| compound | case | method | remark | log10(net TOF / s⁻¹) at 150 °C, without competing reactions | log10(net TOF / s⁻¹) at 250 °C, without competing reactions | log10(net TOF / s⁻¹) at 350 °C, without competing reactions |
|---|---|---|---|---|---|---|
| clean Ru(0001) surface | reaction Ru(tmm)(CO)3 → C7H5O3Ru* + H* (by C-H scission; Ru(tmm)(CO)3 = tricarbonyl(trimethylenemethane)ruthenium) at a full inhibitor layer of 1,2-ethanedithiol (bound by ethanedithiol → C2H5S2* + ½ H2; 3.2 per nm²), surface cell area 1.57 nm², p = 10 Pa | transition-state theory on r²SCAN+rVV10 | not checked against measurements; assumes that the H is carried off; with estimated vibrations | -9.1 | -7.6 | -6.5 |